crystal & space group & case & functional & remark & result \\
\hline
Mg5AgSn4 & P4/mmm & - & GGA-PBEsol & without LO-TO splitting & highest Γ-point phonon frequency 218 1/cm \\
InSn3 & I4/mmm, tetragonal & - & PET-MAD-S 1.6 (machine-learned potential) & doubtful: it relaxed to a cell whose proportions differ from the given one's by over 8% & lowest Γ-point phonon frequency excluding acoustic modes (imaginary reported as negative) 43.20 1/cm \\
CoNi5 (100) surface & Cmmm, orthorhombic & 10.4 Å film & HSE06 & doubtful: the run may have ended in a false, metastable or unconverged electronic or spin state & density of states within about 0.2 eV of the Fermi energy 0.242 states/eV per atom; spin polarization around the Fermi energy 20.95 %; largest atomic spin magnetic moment 2.292 Bohr magnetons \\
Fr2NbSeBr5 (100) surface & I4mm, tetragonal & 7.6 Å film & HSE12 & - & E_vac − E_CBM 4.0 eV \\
Sr2CaPd3Sb4 & P-4m2 & neutral Pd-on-Sb antisite (site 2 of 3), 30-atom cell, from the pure elements & PET-OMat-S (machine-learned potential) & - & defect formation energy 0.4 eV \\
LaPd3S4 & Pm-3n & neutral S-on-Pd antisite, 32-atom cell, from the pure elements & GGA-PBEsol & - & defect formation energy 1.5 eV \\
ScInS2 & P63/mmc & Te substituting for S, 1 in 16 & HSE06 & doubtful: the cells may differ in a second way, such as a distortion that only some of them made, so their differences needn't come from the stated change & calculated largest Eg near the Fermi energy 1.302 eV; calculated ε(lowest unoccupied) − ε(highest occupied) 1.302 eV \\
CuAg3Sb4S8 & Pm, monoclinic & - & HSE06 & - & effective mass of electrons 0.38 m₀ \\
SrAuAs & P6_3/mmc, hexagonal & point defect V_Sr^0, 24-atom cell & HSE06 & - & calculated ε(lowest unoccupied) − ε(highest occupied) 0.000 eV \\
NiCu5 & P-3m1 & (10-10) surface, 6.5 Å film & HSE06 & - & calculated band gap 0.0 eV \\
Cs2TlAs & P2_1/m, monoclinic & - & PET-OMat-S (machine-learned potential) & without LO-TO splitting & highest Γ-point phonon frequency 116 1/cm \\
orthorhombic lanthanum tantalate & - & point defect Y_Ta, 1 in 4 & r²SCAN & - & substitutional energy 3.2 eV \\
LiHfPtAl & F-43m, cubic & point defect Zn_Al, 1 in 8 & optB88-vdW & doubtful: it includes the strain energy of another functional's geometry & substitutional energy 1.2 eV \\
SrIr2CuGa4 & R-3m & (11-20) surface, 6.3 Å film & GGA-PBEsol & - & density of states within about 0.2 eV of the Fermi energy 0.548 states/eV per atom \\
HfNiGe2 & Pmn21 & (100) surface, 7.8 Å film & r²SCAN & - & surface energy γ 1.4 J/m2 \\
half-Heusler MgPdSb & - & - & GGA-PBEsol & - & mean atomic volume 21 Å³/atom \\
HfCoGe2 & P4/nmm, tetragonal & - & HSE06 & - & density of states within about 0.2 eV of the Fermi energy 0.290 states/eV per atom \\
chalcopyrite silver indium sulfide & I-42d, tetragonal & point defect Ru_In, 1 in 8 & GGA-PBEsol & - & substitutional energy 2.4 eV \\
Y4Co4Ga & C2/m, monoclinic & - & HISS & - & calculated band gap 0.0 eV \\
Mo6GaSi & Pm-3, cubic & - & r²SCAN & - & cell parameter a 4.911 Å \\
Sc2Sb2Se3S3 & Pm & - & PET-OMat-S+D3(BJ) (machine-learned potential) & - & formation energy from the elements -1.1 eV per atom \\
La4Ni3Sb8 & P-4m2, tetragonal & point defect V_Ni^0 (site 2 of 3), 30-atom cell & HSE06 & doubtful & density of states within about 0.4 eV of the Fermi energy 0.435 states/eV per atom \\
Ca3Au4Ge2 & C2/m, monoclinic & - & HSE06 & - & calculated band gap 0.0 eV \\
TiNbAu & P4/nmm, tetragonal & - & GGA-PBEsol & - & lowest Γ-point phonon frequency excluding acoustic modes (imaginary reported as negative) 83.45 1/cm \\
Y2GaTe (11-20) surface & R-3m, rhombohedral & 10.1 Å film & TM & - & work function Φ 3.2 eV \\
NiAu2In (100) surface & I4/mmm, tetragonal & 6.1 Å film & LDA & - & work function Φ 4.9 eV \\
YRhGa (010) surface & Pnma, orthorhombic & 8.5 Å film & r²SCAN & - & work function Φ 3.8 eV \\
TiCuAl & Amm2, orthorhombic & - & optPBE-vdW & - & density of states within about 0.4 eV of the Fermi energy 0.812 states/eV per atom; spin polarization around the Fermi energy -5.85 %; largest atomic spin magnetic moment 0.847 Bohr magnetons \\
Au3InGaSb & P21/m & - & r²SCAN & - & formation energy from the elements -0.1 eV per atom \\
LaAlTaNbO8 & P2, monoclinic & - & GGA-PBEsol & doubtful & hole conductivity effective mass (directional harmonic mean) 1.266 m₀ \\
CoPt2Pd (11-20) surface & R-3m, rhombohedral & 8.1 Å film & HSE06 & - & work function Φ 4.8 eV \\
YNiCuZn & R3m & (11-20) surface, 6.2 Å film & HSE06 & - & density of states within about 0.2 eV of the Fermi energy 0.336 states/eV per atom \\